{"formula": "Ca12SiC23", "sg": "Pm, No. 6", "xc": "r2SCANh", "average volume per atom [A^3/atom]": 16.6}